Simulation summary

1. amorphous InGaZnO4 of low density (5.53 g/cm³), O atom (bonded to 2 Ga and 2 Zn; to 1 Ga and 2 Zn without the defect; 2.35 Å from the defect) at interstitial H (charge -1; as H on metal; nearest metals Ga at 1.6 Å, Zn at 1.7 Å, Ga at 3.1 Å, Ga at 3.1 Å and Ga at 3.1 Å): HSE06 on r2SCAN geometries (remark: such values missed their lab check; a learned potential made the glass; usually not the lowest form at this charge) quadrupole coupling C_Q of ¹⁷O 2.90 MHz
2. amorphous InGaZnO_x (In/Ga/Zn molar ratio 3/1/2), O atom (bonded to 3 In; 3.82 Å from the defect) at an O vacancy holding one H (charge -1; as H on metal; the missing O was bonded to 2 In and 2 Zn; nearest metals In at 1.3 Å, In at 1.7 Å, In at 2.8 Å, Zn at 3.8 Å and Ga at 3.8 Å): r2SCAN meta-GGA (remark: such values missed their lab check; a learned potential made the glass; metals trap two of the electrons, and in HSE06 such forms are almost never as stable as charge +1) quadrupole coupling C_Q of ¹⁷O 4.75 MHz, field-gradient asymmetry η 0.33
3. amorphous In-Zn oxide (In:Zn = 5:1), O atom (bonded to 4 In; 2.75 Å from the defect) at interstitial H (charge -1; as H on metal; nearest metals In at 1.8 Å, In at 2.6 Å, In at 2.7 Å, In at 3.0 Å and In at 3.1 Å): r2SCAN meta-GGA (remark: such values missed their lab check; a learned potential made the glass; usually not the lowest form at this charge) quadrupole coupling C_Q of ¹⁷O 3.70 MHz, field-gradient asymmetry η 0.48
4. amorphous Ga-Zn oxide (Ga:Zn = 2:1), O atom (neighbours Ga at 1.87 Å (which has 4 O), Ga at 1.91 Å (4 O), Zn at 2.03 Å (4 O), Zn at 2.24 Å (4 O); 2.66 Å from the defect) at an O vacancy holding one H (charge +1; as H on metal; the missing O was bonded to 2 Ga and 2 Zn; nearest metals Ga at 1.8 Å, Zn at 2.1 Å, Ga at 2.4 Å, Zn at 2.6 Å and Ga at 3.4 Å): r2SCAN meta-GGA (remark: such values missed their lab check; a learned potential made the glass) quadrupole coupling C_Q of ¹⁷O -2.96 MHz, field-gradient asymmetry η 0.82
5. amorphous InGaZnO_x (In/Ga/Zn molar ratio 5/1/6), O atom (bonded to 4 Zn; 2.62 Å from the defect) at an O vacancy (charge 0; the missing O was bonded to 1 In, 1 Ga and 2 Zn; nearest metals Ga at 1.7 Å, In at 1.8 Å, Zn at 1.9 Å, Zn at 2.8 Å and Zn at 2.9 Å): r2SCAN meta-GGA (remark: such values missed their lab check; a learned potential made the glass) quadrupole coupling C_Q of ¹⁷O -2.26 MHz, field-gradient asymmetry η 0.50
6. amorphous In-Ga-Zn oxide (In:Ga:Zn = 4:2:3), O atom (bonded to 2 In and 1 Ga; 3.11 Å from the defect) at an O vacancy holding two H (charge +2; as one H on metal and a hydroxyl; the missing O was bonded to 2 In and 2 Ga; nearest metals Ga at 1.8 Å, Ga at 2.2 Å, In at 2.4 Å, In at 2.5 Å and Zn at 3.5 Å): LAK on r2SCAN geometries (remark: such values missed their lab check; a learned potential made the glass; the sign means little, as η is near 1) quadrupole coupling C_Q of ¹⁷O -2.26 MHz
7. amorphous InGaZnO_x (In/Ga/Zn molar ratio 1/1/2), O atom (bonded to 1 Ga and 2 Zn at 1.82 to 1.95 Å), quenched sample no. 4, free of defects: r2SCAN meta-GGA (remark: such values missed their lab check; a learned potential made the glass) quadrupole coupling C_Q of ¹⁷O 4.38 MHz, field-gradient asymmetry η 0.35
8. amorphous InGaZnO_x (In/Ga/Zn molar ratio 1/3/6), O atom (bonded to 1 Ga and 3 Zn at 1.83 to 2.48 Å), quenched sample no. 1, free of defects: r2SCAN meta-GGA (remark: such values missed their lab check; a learned potential made the glass) quadrupole coupling C_Q of ¹⁷O 3.76 MHz, field-gradient asymmetry η 0.61
9. amorphous InGaZnO_x (In/Ga/Zn molar ratio 3/1/1), O atom (bonded to 2 In and 2 Zn; 3.28 Å from the defect) at an O vacancy (charge 0; the missing O was bonded to 3 In and 1 Ga; nearest metals In at 1.7 Å, Ga at 1.7 Å, In at 2.6 Å, In at 2.8 Å and In at 3.5 Å): LAK on r2SCAN geometries (remark: such values missed their lab check; a learned potential made the glass) quadrupole coupling C_Q of ¹⁷O 2.29 MHz
10. amorphous InGaZnO_x (In/Ga/Zn molar ratio 1/2/1), O atom (bonded to 2 In and 1 Zn; 2.92 Å from the defect) at an O vacancy holding two H (charge +2; as one H on metal and a hydroxyl; the missing O was bonded to 1 Ga and 3 Zn; nearest metals Zn at 1.8 Å, Zn at 1.9 Å, Zn at 2.1 Å, Ga at 2.4 Å and In at 3.4 Å): r2SCAN meta-GGA (remark: such values missed their lab check; a learned potential made the glass) quadrupole coupling C_Q of ¹⁷O 5.82 MHz, field-gradient asymmetry η 0.23
11. amorphous InGaZnO_x (In/Ga/Zn molar ratio 3/2/1), O atom (bonded to 2 Ga; 2.80 Å from the defect) at an O vacancy holding two H (charge 0; as two H on metals; the missing O was bonded to 2 In, 1 Ga and 1 Zn; nearest metals Zn at 1.9 Å, Ga at 2.1 Å, In at 2.5 Å, In at 3.1 Å and In at 3.6 Å): LAK on r2SCAN geometries (remark: such values missed their lab check; a learned potential made the glass) quadrupole coupling C_Q of ¹⁷O 4.42 MHz
12. amorphous In-Ga-Zn oxide (In:Ga:Zn = 2:1:1), O atom (bonded to 2 In, 1 Ga and 1 Zn at 1.84 to 2.47 Å), defect-free, quenched sample 1: r2SCAN with semicore states (remark: such values missed their lab check; a learned potential made the glass) quadrupole coupling C_Q of ¹⁷O 3.88 MHz
13. amorphous InGaZnO_x (In/Ga/Zn molar ratio 10/1/1), O atom (bonded to 3 In and 1 Ga; 3.71 Å from the defect) at an O vacancy holding two H (charge 0; as two H on metals; the missing O was bonded to 3 In; nearest metals In at 1.7 Å, In at 2.3 Å, In at 2.3 Å, In at 3.1 Å and In at 3.6 Å): LAK on r2SCAN geometries (remark: such values missed their lab check; a learned potential made the glass) quadrupole coupling C_Q of ¹⁷O 1.99 MHz
14. amorphous InGaZnO_x (In/Ga/Zn molar ratio 2/1/2), O atom (bonded to 2 In and 2 Zn; 3.25 Å from the defect) at an O vacancy (charge +2; the missing O was bonded to 1 Ga and 3 Zn; nearest metals Ga at 1.8 Å, Zn at 2.0 Å, Zn at 2.2 Å, Zn at 2.7 Å and In at 3.6 Å): HSE06 on r2SCAN geometries (remark: such values missed their lab check; a learned potential made the glass) quadrupole coupling C_Q of ¹⁷O -2.33 MHz
15. amorphous In-Ga-Zn oxide (In:Ga:Zn = 2:2:1), O atom (bonded to 2 In, 1 Ga and 1 Zn; 3.40 Å from the defect) at interstitial H (charge -1; as a hydroxyl; nearest metals In at 2.5 Å, Zn at 2.5 Å, In at 2.9 Å, Zn at 3.0 Å and In at 3.2 Å): HSE06 on r2SCAN geometries (remark: such values missed their lab check; a learned potential made the glass; metals trap two of the electrons, and in HSE06 such forms are almost never as stable as charge +1; includes a lasting rearrangement of the glass; the sign means little, as η is near 1) quadrupole coupling C_Q of ¹⁷O 3.28 MHz
16. amorphous In-Zn oxide (In:Zn = 1:5), O atom (bonded to 3 Zn; 3.47 Å from the defect) at an O vacancy (charge 0; the missing O was bonded to 1 In and 3 Zn; nearest metals Zn at 1.7 Å, Zn at 1.8 Å, Zn at 2.1 Å, In at 2.2 Å and Zn at 2.9 Å): LAK on r2SCAN geometries (remark: such values missed their lab check; a learned potential made the glass; it may ionize in a larger cell) quadrupole coupling C_Q of ¹⁷O 3.84 MHz
17. glassy Ga2O3, O atom (bonded to 3 Ga; 2.98 Å from the defect) at interstitial H (charge -1; as a hydroxyl; nearest metals Ga at 2.3 Å, Ga at 2.5 Å, Ga at 2.6 Å, Ga at 2.9 Å and Ga at 3.2 Å): r2SCAN meta-GGA (remark: such values missed their lab check; a learned potential made the glass; metals trap two of the electrons, and in HSE06 such forms are almost never as stable as charge +1; includes a lasting rearrangement of the glass) quadrupole coupling C_Q of ¹⁷O 6.47 MHz, field-gradient asymmetry η 0.50
18. amorphous InGaZnO_x (In/Ga/Zn molar ratio 4/1/1), O atom (bonded to 4 In at 2.10 to 2.27 Å), quenched sample no. 2, free of defects: r2SCAN with semicore states (remark: such values missed their lab check; a learned potential made the glass) quadrupole coupling C_Q of ¹⁷O 2.45 MHz
19. glassy In2O3, O atom (bonded to 4 In; 3.53 Å from the defect) at interstitial H (charge -1; as H on metal; nearest metals In at 1.9 Å, In at 2.0 Å, In at 2.9 Å, In at 3.0 Å and In at 3.2 Å): HSE06 on r2SCAN geometries (remark: such values missed their lab check; a learned potential made the glass; usually not the lowest form at this charge; the sign means little, as η is near 1) quadrupole coupling C_Q of ¹⁷O 1.71 MHz
20. amorphous In-Ga-O with In:Ga = 1:1, O atom (bonded to 1 In and 2 Ga; 3.45 Å from the defect) at an O vacancy (charge +2; the missing O was bonded to 1 In and 2 Ga; nearest metals Ga at 1.8 Å, In at 2.3 Å, Ga at 2.7 Å, Ga at 2.8 Å and In at 3.2 Å): HSE06 on r2SCAN geometries (remark: such values missed their lab check; a learned potential made the glass; includes a lasting rearrangement of the glass) quadrupole coupling C_Q of ¹⁷O 5.50 MHz
21. amorphous In-Ga-O with In:Ga = 1:2, O atom (bonded to 2 In and 1 Ga at 1.81 to 2.18 Å), quenched sample no. 2, free of defects: r2SCAN meta-GGA (remark: such values missed their lab check; a learned potential made the glass) quadrupole coupling C_Q of ¹⁷O 5.08 MHz, field-gradient asymmetry η 0.16
22. amorphous In-Zn oxide (In:Zn = 2:1), O atom (bonded to 1 In and 3 Zn at 1.97 to 2.06 Å), defect-free, quenched sample 1: HSE06 on r2SCAN geometries (remark: such values missed their lab check; a learned potential made the glass; the sign means little, as η is near 1) quadrupole coupling C_Q of ¹⁷O -0.99 MHz